crystal, system, method, remark, result
two-atom system of uncharged Nb and I in free space, "lowest electronic state found, unrestricted calculation", scalar-relativistic Hartree-Fock, unlike r2SCAN's, net number of unpaired spins at a separation of 0.6 Å 2; net number of unpaired spins at a separation of 1.2 Å 4; net number of unpaired spins at a separation of 1.3 Å 6; net number of unpaired spins at a separation of 1.4 Å 6; net number of unpaired spins at a separation of 1.5 Å 6; net number of unpaired spins at a separation of 1.6 Å 4
two-atom system of uncharged O and Se in free space, "lowest electronic state found, unrestricted calculation", scalar-relativistic r2SCAN, -, net number of unpaired spins at a separation of 1 Å 2; net number of unpaired spins at a separation of 1.1 Å 2; net number of unpaired spins at a separation of 1.2 Å 2; net number of unpaired spins at a separation of 1.3 Å 2; net number of unpaired spins at a separation of 1.4 Å 2; net number of unpaired spins at a separation of 1.5 Å 2
two-atom system of uncharged Co and In in free space, "lowest electronic state found, unrestricted calculation", scalar-relativistic PBE0, unlike r2SCAN's, net number of unpaired spins at a separation of 0.3 Å 2; net number of unpaired spins at a separation of 1.2 Å 2
two-atom system of uncharged Fe and W in free space, "lowest electronic state found, unrestricted calculation", scalar-relativistic Hartree-Fock, unlike r2SCAN's, net number of unpaired spins at a separation of 1.1 Å 0.00; net number of unpaired spins at a separation of 1.2 Å 0.00
two-atom system of uncharged Zn and In in free space, "lowest electronic state found, unrestricted calculation", scalar-relativistic r2SCAN, -, net number of unpaired spins at a separation of 0.3 Å 1; net number of unpaired spins at a separation of 0.35 Å 1; net number of unpaired spins at a separation of 0.4 Å 1; net number of unpaired spins at a separation of 0.45 Å 1; net number of unpaired spins at a separation of 0.5 Å 1; net number of unpaired spins at a separation of 0.6 Å 1
two-atom system of uncharged Si and Ge in free space, "lowest electronic state found, unrestricted calculation", scalar-relativistic CCSD(T), unlike r2SCAN's, net number of unpaired spins at a separation of 0.4 Å 0.00; net number of unpaired spins at a separation of 1.8 Å 0.00
two-atom system of uncharged Li and Zr in free space, "lowest electronic state found, unrestricted calculation", scalar-relativistic r2SCAN, -, net number of unpaired spins at a separation of 0.8 Å 1; net number of unpaired spins at a separation of 0.9 Å 1; net number of unpaired spins at a separation of 1 Å 1; net number of unpaired spins at a separation of 1.1 Å 1; net number of unpaired spins at a separation of 1.6 Å 3; net number of unpaired spins at a separation of 1.8 Å 5
an isolated pair of neutral Mn and Ga atoms, "lowest electronic state found, spin-unrestricted", scalar-relativistic r2SCAN, "spin-contaminated, so the true ground state's may differ", net number of unpaired spins at a separation of 1.4 Å 4; net number of unpaired spins at a separation of 1.5 Å 4; net number of unpaired spins at a separation of 1.6 Å 4; net number of unpaired spins at a separation of 1.8 Å 4; net number of unpaired spins at a separation of 2 Å 4; net number of unpaired spins at a separation of 2.2 Å 4
two-atom system of uncharged Zr and Xe in free space, "lowest electronic state found, unrestricted calculation", scalar-relativistic Hartree-Fock, unlike r2SCAN's, net number of unpaired spins at a separation of 2 Å 4
two-atom system of uncharged Fe and Te in free space, "lowest electronic state found, unrestricted calculation", scalar-relativistic r2SCAN, -, net number of unpaired spins at a separation of 2.2 Å 4
two-atom system of uncharged C and Mn in free space, "lowest electronic state found, unrestricted calculation", scalar-relativistic r2SCAN, -, net number of unpaired spins at a separation of 0.1 Å 1; net number of unpaired spins at a separation of 0.125 Å 1; net number of unpaired spins at a separation of 0.15 Å 1; net number of unpaired spins at a separation of 0.2 Å 1; net number of unpaired spins at a separation of 0.25 Å 1; net number of unpaired spins at a separation of 0.3 Å 1
an isolated pair of neutral Rh and Au atoms, "lowest electronic state found, spin-unrestricted", scalar-relativistic r2SCAN, "spin-contaminated, so the true ground state's may differ", net number of unpaired spins at a separation of 0.45 Å 2; net number of unpaired spins at a separation of 0.6 Å 0.00
two-atom system of uncharged Co and Xe in free space, "lowest electronic state found, unrestricted calculation", scalar-relativistic r2SCAN, -, net number of unpaired spins at a separation of 1.3 Å 1; net number of unpaired spins at a separation of 1.4 Å 1; net number of unpaired spins at a separation of 1.5 Å 1; net number of unpaired spins at a separation of 1.6 Å 1; net number of unpaired spins at a separation of 1.8 Å 1; net number of unpaired spins at a separation of 2.2 Å 3
isolated neutral He–He atom pair, "lowest electronic state found, unrestricted calculation", scalar-relativistic Hartree-Fock, unlike r2SCAN's, net number of unpaired spins at a separation of 0.35 Å 2; net number of unpaired spins at a separation of 0.4 Å 2
two-atom system of uncharged Ne and Y in free space, "lowest electronic state found, unrestricted calculation", scalar-relativistic r2SCAN, "spin-contaminated, so the true ground state's may differ", net number of unpaired spins at a separation of 2.2 Å 1; net number of unpaired spins at a separation of 2.4 Å 1; net number of unpaired spins at a separation of 2.6 Å 1; net number of unpaired spins at a separation of 2.8 Å 1; net number of unpaired spins at a separation of 3 Å 1; net number of unpaired spins at a separation of 3.25 Å 1
two-atom system of uncharged Rb and Rh in free space, "lowest electronic state found, unrestricted calculation", scalar-relativistic r2SCAN, "spin-contaminated, so the true ground state's may differ", net number of unpaired spins at a separation of 0.4 Å 0.00; net number of unpaired spins at a separation of 0.6 Å 0.00; net number of unpaired spins at a separation of 2.2 Å 0.00
two-atom system of uncharged Li and As in free space, "lowest electronic state found, unrestricted calculation", scalar-relativistic r2SCAN, -, net number of unpaired spins at a separation of 0.8 Å 0.00; net number of unpaired spins at a separation of 0.9 Å 0.00; net number of unpaired spins at a separation of 1 Å 0.00; net number of unpaired spins at a separation of 1.1 Å 0.00; net number of unpaired spins at a separation of 1.2 Å 0.00; net number of unpaired spins at a separation of 1.3 Å 0.00
two-atom system of uncharged Ne and Ni in free space, "lowest electronic state found, unrestricted calculation", scalar-relativistic MP2, unlike r2SCAN's, net number of unpaired spins at a separation of 1.6 Å 0.00
two-atom system of uncharged H and Ge in free space, "lowest electronic state found, unrestricted calculation", scalar-relativistic r2SCAN, -, net number of unpaired spins at a separation of 0.05 Å 3; net number of unpaired spins at a separation of 0.07 Å 3; net number of unpaired spins at a separation of 0.1 Å 3; net number of unpaired spins at a separation of 0.125 Å 3; net number of unpaired spins at a separation of 0.15 Å 3; net number of unpaired spins at a separation of 0.2 Å 3
two-atom system of uncharged Mg and Mn in free space, "lowest electronic state found, unrestricted calculation", scalar-relativistic PBE0, unlike r2SCAN's, net number of unpaired spins at a separation of 1 Å 3; net number of unpaired spins at a separation of 1.1 Å 3
two-atom system of uncharged Te and La in free space, "lowest electronic state found, unrestricted calculation", scalar-relativistic r2SCAN, "spin-contaminated, so the true ground state's may differ", net number of unpaired spins at a separation of 0.9 Å 3
two-atom system of uncharged In and Ir in free space, "lowest electronic state found, unrestricted calculation", scalar-relativistic ωB97M-V, unlike r2SCAN's, net number of unpaired spins at a separation of 0.45 Å 2
two-atom system of uncharged Zr and Hg in free space, "lowest electronic state found, unrestricted calculation", scalar-relativistic MP2, unlike r2SCAN's, net number of unpaired spins at a separation of 1 Å 2; net number of unpaired spins at a separation of 2.8 Å 2
an isolated pair of neutral Nb and Mo atoms, "lowest electronic state found, spin-unrestricted", scalar-relativistic PBE0, unlike r2SCAN's, net number of unpaired spins at a separation of 0.4 Å 3